DFT results

At the r2SCAN level, a neutral K monovacancy (VK) in orthorhombic TlAuK [Pnma] (at the K-rich extreme) shows an energy of formation of 1.4 eV. At the r2SCAN level, a neutral N monovacancy (VN) in hexagonal GaCa6N5 [P6_3/mcm] (at the N-rich extreme) shows an energy of formation of 1.7 eV. At the r2SCAN level, a neutral N monovacancy (VN) in beta-Nb2N (at the N-rich extreme) shows an energy of formation of 3.7 eV. At the r2SCAN+rVV10 level, a neutral Se vacancy in InSe [P-3m1] (Se-rich) shows an energy of formation of 2.7 eV. At the r2SCAN+rVV10 level, a neutral Ag monovacancy (VAg) in cubic AgTe2 [Pa-3] (at the Ag-rich extreme) shows an energy of formation of 0.8 eV. According to r2SCAN, a neutral Gd monovacancy (VGd) in orthorhombic Gd2BaTe4 [Pnma] (at the Gd-rich extreme) has an energy of formation of 6.5 eV. According to r2SCAN, a neutral Mg monovacancy (VMg) in rhombohedral SnMgBi2O6 [R3] (at the Mg-rich extreme) has an energy of formation of 7.7 eV. At the r2SCAN level, a neutral Cu vacancy in SmCuS2 [P21/c] (Cu-rich) shows an energy of formation of 0.5 eV.